DFT results

According to MS0, tetragonal AgScSr2F8 [I4/mmm, #139] has an atomic volume of 14.7 Å³/atom.